HSE06 predicts that O_i near the a-HfO2/a-InGaZn4O7 interface (4.3 Å into the amorphous HfO2 from interface 1, bonded to 2 Hf + 1 O at charge +2, bonded to 3 Hf at charge -2) (remark: one site in one model; a metastable level; the glass itself may hold the carrier; not converged with the cell's size; this method missed its lab check; includes rebonding) has a vertical level above valence band of amorphous InGaZn4O7 (charge -1 to -2) of 3.11 eV, a relaxation energy after the vertical transition (charge -1 to -2) of 1.63 eV and a mass-weighted displacement ΔQ between the charge states (-1/-2) of 6.5 amu^½ Å.
HSE06 predicts that H_i near the a-Al2O3/a-InGaZn4O7 interface (2.2 Å into the amorphous InGaZn4O7 from interface 1, bonded to 1 O at charge +1, bonded to 2 Ga at charge -1) (remark: one site in one model; a metastable level; the glass itself may hold the carrier; this method missed its lab check; includes rebonding) has a vertical level above valence band of amorphous InGaZn4O7 (charge -1 to 0) of 0.00 eV, a relaxation energy after the vertical transition (charge -1 to 0) of 1.59 eV and a mass-weighted displacement ΔQ between the charge states (0/-1) of 9.3 amu^½ Å.